Compound & System & Theory & Remark & Initial-state O 1s core-level binding energy shift relative to the O average in the defect-free film [eV] & O 1s binding energy shift in the initial-state approximation, relative to the same atom without the defect [eV] \\
\hline
amorphous In-Ga mixed oxide with a molar In-to-Ga ratio of 1:5 & O atom (bonded to 1 In and 2 Ga; 2.80 Å from the defect) at interstitial H (charge -1; as a hydroxyl; nearest metals Ga at 2.2 Å, Ga at 2.3 Å, Ga at 2.3 Å, Ga at 2.6 Å and Ga at 2.7 Å) & DFT (r2SCAN) & not checked against measurements; a learned potential made the glass; metals trap two of the electrons, and in HSE06 such forms are almost never as stable as charge +1; includes a lasting rearrangement of the glass; without the cell's charged background, about 0.2 eV higher per unit of positive charge; with the core hole its sign may differ & -0.47 & -0.44 \\
amorphous In-Ga oxide (In:Ga = 1:1) & O atom (bonded to 3 In and 1 Ga; 3.02 Å from the defect) at an O vacancy (charge +2; the missing O was bonded to 2 In and 1 Ga; nearest metals In at 1.9 Å, In at 2.3 Å, Ga at 2.6 Å, Ga at 3.1 Å and In at 3.2 Å) & DFT (r2SCAN) & not checked against measurements; a learned potential made the glass; without the cell's charged background, about 0.2 eV higher per unit of positive charge; with the core hole its sign may differ & -0.73 & -0.28 \\
amorphous Ga-Zn mixed oxide with a molar Ga-to-Zn ratio of 5:1 & O atom (bonded to 2 Ga and 2 Zn; 3.68 Å from the defect) at interstitial H (charge -1; as a hydroxyl; nearest metals Ga at 2.3 Å, Ga at 2.6 Å, Ga at 2.7 Å, Zn at 3.0 Å and Ga at 3.2 Å) & DFT (r2SCAN) & not checked against measurements; a learned potential made the glass; metals trap two of the electrons; includes a lasting rearrangement of the glass; without the cell's charged background, about 0.2 eV higher per unit of positive charge; with the core hole its sign may differ & 0.07 & -0.04 \\
amorphous In-Zn mixed oxide with a molar In-to-Zn ratio of 2:1 & O atom (bonded to 2 In and 2 Zn; 3.90 Å from the defect) at an O vacancy holding one H (charge -1; as H on metal; the missing O was bonded to 3 In; nearest metals In at 1.9 Å, In at 2.0 Å, In at 2.7 Å, Zn at 3.0 Å and Zn at 3.1 Å) & DFT (r2SCAN) & not checked against measurements; a learned potential made the glass; it may ionize in a larger cell; metals trap two of the electrons, and in HSE06 such forms are almost never as stable as charge +1; without the cell's charged background, about 0.2 eV higher per unit of positive charge; with the core hole its sign may differ & 0.27 & 0.04 \\
amorphous multicomponent oxide with In, Ga and Zn cations in a mole ratio of 1:4:1 & O atom (bonded to 1 In and 2 Ga; 3.21 Å from the defect) at interstitial H (charge -1; as a hydroxyl; nearest metals Ga at 2.4 Å, Zn at 2.5 Å, Ga at 2.8 Å, In at 2.8 Å and Zn at 3.0 Å) & DFT (r2SCAN) & not checked against measurements; a learned potential made the glass; metals trap two of the electrons, and in HSE06 such forms are almost never as stable as charge +1; without the cell's charged background, about 0.2 eV higher per unit of positive charge; with the core hole its sign may differ & -0.06 & -0.17 \\
amorphous multicomponent oxide with In, Ga and Zn cations in a mole ratio of 3:1:1 & O atom (bonded to 3 In and 1 Zn; 3.81 Å from the defect) at interstitial H (charge -1; as a hydroxyl; nearest metals In at 2.4 Å, In at 2.7 Å, In at 2.7 Å, In at 3.0 Å and Ga at 3.2 Å) & DFT (r2SCAN) & not checked against measurements; a learned potential made the glass; the structure isn't a minimum in HSE06; it may ionize in a larger cell; metals trap two of the electrons, and in HSE06 such forms are almost never as stable as charge +1; without the cell's charged background, about 0.2 eV higher per unit of positive charge; with the core hole its sign may differ & 0.34 & -0.04 \\
amorphous Ga-Zn mixed oxide with a molar Ga-to-Zn ratio of 1:5 & O atom (bonded to 4 Zn; 3.28 Å from the defect) at interstitial H (charge -1; as a hydroxyl; nearest metals Zn at 2.2 Å, Zn at 2.4 Å, Zn at 2.4 Å, Zn at 2.4 Å and Zn at 2.8 Å) & DFT (r2SCAN) & not checked against measurements; a learned potential made the glass; it may ionize in a larger cell; metals trap two of the electrons, and in HSE06 such forms are almost never as stable as charge +1; includes a lasting rearrangement of the glass; without the cell's charged background, about 0.2 eV higher per unit of positive charge; with the core hole its sign may differ & -0.22 & -0.27 \\
amorphous multicomponent oxide with In, Ga and Zn cations in a mole ratio of 1:2:1 & O atom (bonded to 1 In and 2 Ga; 2.57 Å from the defect) at interstitial H (charge -1; as H on metal; nearest metals Zn at 1.6 Å, Ga at 1.9 Å, Ga at 3.0 Å, Ga at 3.1 Å and Ga at 3.2 Å) & DFT (r2SCAN) & not checked against measurements; a learned potential made the glass; usually not the lowest form at this charge; without the cell's charged background, about 0.2 eV higher per unit of positive charge; with the core hole its sign may differ & -0.04 & -0.25 \\
amorphous Ga-Zn mixed oxide with a molar Ga-to-Zn ratio of 1:2 & O atom (bonded to 1 Ga and 2 Zn; to 1 Ga and 3 Zn without the defect; 3.46 Å from the defect) at interstitial H (charge -1; as a hydroxyl; nearest metals Zn at 2.2 Å, Zn at 2.4 Å, Zn at 2.5 Å, Zn at 2.6 Å and Zn at 2.7 Å) & DFT (r2SCAN) & not checked against measurements; a learned potential made the glass; metals trap two of the electrons, and in HSE06 such forms are almost never as stable as charge +1; includes a lasting rearrangement of the glass; without the cell's charged background, about 0.2 eV higher per unit of positive charge; with the core hole its sign may differ & -0.70 & -0.17 \\
amorphous Ga-Zn mixed oxide with a molar Ga-to-Zn ratio of 2:1 & O atom (bonded to 2 Ga and 1 Zn; 3.26 Å from the defect) at interstitial H (charge +1; as a hydroxyl; nearest metals Zn at 2.4 Å, Ga at 2.4 Å, Ga at 2.5 Å, Zn at 2.6 Å and Ga at 2.7 Å) & DFT (r2SCAN) & not checked against measurements; a learned potential made the glass; without the cell's charged background, about 0.2 eV higher per unit of positive charge; with the core hole its sign may differ & 0.27 & 0.07 \\
amorphous multicomponent oxide with In, Ga and Zn cations in a mole ratio of 3:2:1 & O atom (bonded to 2 In and 1 Ga; 3.25 Å from the defect) at an O vacancy (charge 0; the missing O was bonded to 1 In and 2 Ga; nearest metals In at 1.7 Å, Ga at 1.8 Å, Ga at 2.6 Å, Ga at 3.1 Å and In at 3.8 Å) & DFT (r2SCAN) & not checked against measurements; a learned potential made the glass; with the core hole its sign may differ & -0.42 & -0.06 \\
amorphous Ga$_{2}$O$_{3}$ (a-Ga$_{2}$O$_{3}$) & O atom (bonded to 3 Ga; 3.42 Å from the defect) at interstitial H (charge -1; as a hydroxyl; nearest metals Ga at 2.4 Å, Ga at 2.4 Å, Ga at 2.5 Å, Ga at 3.0 Å and Ga at 3.2 Å) & DFT (r2SCAN) & not checked against measurements; a learned potential made the glass; metals trap two of the electrons; without the cell's charged background, about 0.2 eV higher per unit of positive charge; with the core hole its sign may differ & -0.09 & 0.10 \\
amorphous In-Zn mixed oxide with a molar In-to-Zn ratio of 5:1 & O atom (bonded to 3 In; 1.91 Å from the defect) at interstitial H (charge +1; as a hydroxyl; nearest metals In at 2.4 Å, In at 2.6 Å, Zn at 2.8 Å, In at 2.8 Å and In at 2.8 Å) & DFT (r2SCAN) & not checked against measurements; a learned potential made the glass; without the cell's charged background, about 0.2 eV higher per unit of positive charge; with the core hole its sign may differ & -0.18 & 0.19 \\
low-density a-InGaZnO$_{4}$ model with ρ = 4.75 g·cm⁻³ & O atom (bonded to 2 In, 1 Ga and 1 Zn; 3.28 Å from the defect) at two interstitial H from a split H2 (charge 0; as one H on metal and a hydroxyl; the metals nearest to either H are Zn at 1.6 Å, Ga at 2.5 Å, Zn at 2.5 Å, Ga at 3.2 Å and In at 3.7 Å) & DFT (r2SCAN) & not checked against measurements; a learned potential made the glass; with the core hole its sign may differ & -0.02 & 0.10 \\
amorphous multicomponent oxide with In, Ga and Zn cations in a mole ratio of 1:3:6 & O atom (bonded to 1 Ga and 2 Zn; 3.28 Å from the defect) at interstitial H (charge -1; as H on metal; nearest metals Zn at 1.7 Å, Ga at 1.9 Å, Zn at 2.1 Å, Ga at 2.4 Å and Zn at 2.9 Å) & DFT (r2SCAN) & not checked against measurements; a learned potential made the glass; usually not the lowest form at this charge; without the cell's charged background, about 0.2 eV higher per unit of positive charge; with the core hole its sign may differ & -0.45 & 0.04 \\
amorphous In-Zn mixed oxide with a molar In-to-Zn ratio of 1:1 & O atom (bonded to 3 In and 1 Zn; 3.92 Å from the defect) at interstitial H (charge +1; as a hydroxyl; nearest metals Zn at 2.2 Å, In at 2.6 Å, In at 2.7 Å, In at 2.7 Å and In at 2.9 Å) & DFT (r2SCAN) & not checked against measurements; a learned potential made the glass; without the cell's charged background, about 0.2 eV higher per unit of positive charge; with the core hole its sign may differ & 0.36 & 0.17 \\
amorphous Ga-Zn mixed oxide with a molar Ga-to-Zn ratio of 1:1 & O atom (bonded to 2 Ga and 1 Zn; 3.65 Å from the defect) at interstitial H (charge -1; as H on metal; nearest metals Zn at 1.6 Å, Zn at 1.8 Å, Ga at 2.8 Å, Zn at 2.9 Å and Zn at 2.9 Å) & DFT (r2SCAN) & not checked against measurements; a learned potential made the glass; usually not the lowest form at this charge; without the cell's charged background, about 0.2 eV higher per unit of positive charge; with the core hole its sign may differ & 0.02 & -0.01 \\
amorphous multicomponent oxide with In, Ga and Zn cations in a mole ratio of 2:1:1 & O atom (bonded to 1 Ga and 2 Zn; 3.40 Å from the defect) at interstitial H (charge -1; as a hydroxyl; nearest metals Zn at 2.6 Å, In at 2.7 Å, In at 3.0 Å, In at 3.1 Å and In at 3.1 Å) & DFT (r2SCAN) & not checked against measurements; a learned potential made the glass; metals trap two of the electrons, and in HSE06 such forms are almost never as stable as charge +1; includes a lasting rearrangement of the glass; without the cell's charged background, about 0.2 eV higher per unit of positive charge; with the core hole its sign may differ & 0.23 & 0.06 \\
amorphous In-Ga mixed oxide with a molar In-to-Ga ratio of 1:2 & O atom (bonded to 2 In and 2 Ga; to 2 In and 1 Ga without the defect; 2.43 Å from the defect) at an O vacancy holding one H (charge +1; as H on metal; the missing O was bonded to 1 In and 3 Ga; nearest metals Ga at 1.9 Å, Ga at 1.9 Å, Ga at 2.4 Å, In at 2.7 Å and Ga at 3.2 Å) & DFT (r2SCAN) & not checked against measurements; a learned potential made the glass; without the cell's charged background, about 0.2 eV higher per unit of positive charge; with the core hole its sign may differ & 0.24 & 0.37 \\
amorphous In$_{2}$O$_{3}$ (a-In$_{2}$O$_{3}$) & O atom (bonded to 3 In; 3.58 Å from the defect) at interstitial H (charge -1; as a hydroxyl; nearest metals In at 2.5 Å, In at 2.6 Å, In at 2.8 Å, In at 2.9 Å and In at 3.3 Å) & DFT (r2SCAN) & not checked against measurements; a learned potential made the glass; it may ionize in a larger cell; metals trap two of the electrons, and in HSE06 such forms are almost never as stable as charge +1; without the cell's charged background, about 0.2 eV higher per unit of positive charge; with the core hole its sign may differ & -0.60 & -0.14 \\
amorphous In-Ga mixed oxide with a molar In-to-Ga ratio of 3:1 & O atom (bonded to 4 In; to 3 In without the defect; 3.26 Å from the defect) at an O vacancy with one H 3.6 Å away (charge -1; as H on metal; the missing O was bonded to 3 In and 1 Ga; the metals nearest to the vacant site are Ga at 1.3 Å, In at 1.7 Å, In at 2.6 Å, In at 2.6 Å and In at 3.7 Å) & DFT (r2SCAN) & not checked against measurements; a learned potential made the glass; metals trap two of the electrons, and in HSE06 such forms are almost never as stable as charge +1; without the cell's charged background, about 0.2 eV higher per unit of positive charge; with the core hole its sign may differ & -0.15 & 0.10 \\
amorphous multicomponent oxide with In, Ga and Zn cations in a mole ratio of 3:1:2 & O atom (bonded to 3 In and 1 Zn; 3.17 Å from the defect) at an O vacancy holding one H (charge +1; as H on metal; the missing O was bonded to 1 In and 2 Zn; nearest metals Zn at 1.9 Å, Zn at 2.0 Å, In at 2.1 Å, In at 3.3 Å and Ga at 3.4 Å) & DFT (r2SCAN) & not checked against measurements; a learned potential made the glass; without the cell's charged background, about 0.2 eV higher per unit of positive charge; with the core hole its sign may differ & -0.02 & 0.15 \\
amorphous In-Ga mixed oxide with a molar In-to-Ga ratio of 2:1 & O atom (bonded to 2 In and 1 Ga; 2.75 Å from the defect) at an O vacancy holding one H (charge -1; as H on metal; the missing O was bonded to 3 In and 1 Ga; nearest metals In at 1.9 Å, Ga at 2.1 Å, In at 2.1 Å, In at 2.6 Å and In at 3.3 Å) & DFT (r2SCAN) & not checked against measurements; a learned potential made the glass; the structure isn't a minimum in HSE06; it may ionize in a larger cell; metals trap two of the electrons, and in HSE06 such forms are almost never as stable as charge +1; without the cell's charged background, about 0.2 eV higher per unit of positive charge; with the core hole its sign may differ & -0.26 & -0.14 \\
amorphous multicomponent oxide with In, Ga and Zn cations in a mole ratio of 5:1:3 & O atom (bonded to 2 In and 2 Zn; 3.72 Å from the defect) at an O vacancy holding one H (charge -1; as H on metal; the missing O was bonded to 2 In and 2 Zn; nearest metals Zn at 1.7 Å, Zn at 2.0 Å, In at 2.3 Å, In at 2.4 Å and Ga at 3.5 Å) & DFT (r2SCAN) & not checked against measurements; a learned potential made the glass; it may ionize in a larger cell; metals trap two of the electrons, and in HSE06 such forms are almost never as stable as charge +1; without the cell's charged background, about 0.2 eV higher per unit of positive charge; with the core hole its sign may differ & -0.36 & 0.03 \\
amorphous multicomponent oxide with In, Ga and Zn cations in a mole ratio of 1:1:2 & O atom (bonded to 4 In; 3.96 Å from the defect) at an O vacancy (charge +2; the missing O was bonded to 2 In and 2 Zn; nearest metals Zn at 1.8 Å, In at 2.3 Å, In at 2.3 Å, Zn at 2.8 Å and Ga at 3.3 Å) & DFT (r2SCAN) & not checked against measurements; a learned potential made the glass; without the cell's charged background, about 0.2 eV higher per unit of positive charge; with the core hole its sign may differ & -0.03 & -0.16 \\
amorphous multicomponent oxide with In, Ga and Zn cations in a mole ratio of 10:1:1 & O atom (bonded to 3 In and 1 Zn; 3.26 Å from the defect) at an O vacancy holding one H (charge -1; as H on metal; the missing O was bonded to 2 In and 1 Ga; nearest metals In at 1.6 Å, In at 2.1 Å, Ga at 2.4 Å, Zn at 3.6 Å and In at 3.9 Å) & DFT (r2SCAN) & not checked against measurements; a learned potential made the glass; it may ionize in a larger cell; metals trap two of the electrons, and in HSE06 such forms are almost never as stable as charge +1; without the cell's charged background, about 0.2 eV higher per unit of positive charge; with the core hole its sign may differ & -0.11 & -0.08 \\
amorphous multicomponent oxide with In, Ga and Zn cations in a mole ratio of 2:1:3 & O atom (bonded to 3 In and 1 Zn; 3.96 Å from the defect) at interstitial H (charge +1; as a hydroxyl; nearest metals Zn at 2.4 Å, In at 2.5 Å, Zn at 2.7 Å, In at 2.7 Å and Ga at 3.0 Å) & DFT (r2SCAN) & not checked against measurements; a learned potential made the glass; includes a lasting rearrangement of the glass; without the cell's charged background, about 0.2 eV higher per unit of positive charge; with the core hole its sign may differ & -0.45 & 0.28 \\
amorphous multicomponent oxide with In, Ga and Zn cations in a mole ratio of 1:3:2 & O atom (bonded to 1 In and 2 Ga; 2.35 Å from the defect) at an O vacancy (charge +2; the missing O was bonded to 1 In and 2 Ga; nearest metals Ga at 2.4 Å, In at 2.5 Å, Ga at 2.5 Å, Zn at 2.9 Å and Zn at 3.3 Å) & DFT (r2SCAN) & not checked against measurements; a learned potential made the glass; without the cell's charged background, about 0.2 eV higher per unit of positive charge; with the core hole its sign may differ & 0.58 & 0.50 \\